Computed values

[Stillinger-Weber (force field)] Cd3Zn3SeTe5 [P3m1]: V/N = 30.0 Å^3/atom
[PET-OMAD-S (machine-learned potential)] Sr2CaSbCl3 [P4/mmm]: shear modulus (VRH average) = 18.72 GPa, E_VRH = 46.82 GPa, elastic stiffness c11 = 70.44 GPa, elastic stiffness c12 = 7.90 GPa, elastic stiffness c13 = 9.59 GPa, elastic stiffness c33 = 88.05 GPa
[GFN1-xTB (tight binding)] zirconium trisulfide [P21/m], ε_[010] = +1.5%, uniaxial (remark: doubtful: it relaxed to a cell whose proportions differ from the given one's by over 8%): lowest q = 0 optical phonon frequency ν_opt (minus sign if imaginary) = 78.56 1/cm
[HSE] MnCuGa [P63/mmc]: E_f = -0.17 eV per atom